- distorted cubic TaN(100), bare, with adsorbed SiHCl3, coverage 0.65 per nm², reacted: split into SiHCl2 (on Ta) and Cl (on Ta), 1 Si-Cl bond opened: r²SCAN+rVV10 (remark: this method missed its lab check; the thin slab distorts; the surface is metastable, as it has a lower form; other products may be lower) reactive adsorption energy from the gas (negative if exothermic) -3.64 eV
- the reaction TiH(NH)* → Ti(NH)* + H* on N/Ti-terminated TiN(100): RPBE//rev-vdW-DF2 (remark: this method puts whole depositions too far uphill) reaction energy (each species adsorbed separately) 1.15 eV
- clean GaAs(001)-β2(2×4), reaction H2(g) → H* + H* (dissociative adsorption) at the two atoms of one dimer (bare As and bare As), the dimer is a top one, 2.55 nm² cell: transition-state theory on r²SCAN+rVV10 (remark: this method missed its lab check on barriers) log10 of the rate of crossing the barrier in s⁻¹ (from the gas at 1 Torr, per free site, 400 °C) -14.0, log10 of the rate of crossing the barrier in s⁻¹ (from the gas at 1 Torr, per free site, 550 °C) -10.6, log10 of the rate of crossing the barrier in s⁻¹ (from the gas at 1 Torr, per free site, 700 °C) -8.2
- TiAl3-type HfGa3, (001) single crystal, transport along [100], fully diffuse surface scattering (p = 0): r²SCAN + a Boltzmann size-effect model (remark: not checked against measurements; its bulk resistivity comes from a calculation that missed its lab check) thin-film resistivity at 295 K (5 nm thick) 21.3 μΩ cm, thin-film resistivity at 295 K (10 nm thick) 16.5 μΩ cm, thin-film resistivity at 295 K (20 nm thick) 13.8 μΩ cm